Calculated properties

orthorhombic YAl2N3 (space group Cmc21, no. 36) was studied in r2SCAN meta-GGA, where its volume per atom equals 12.4 A^3/atom.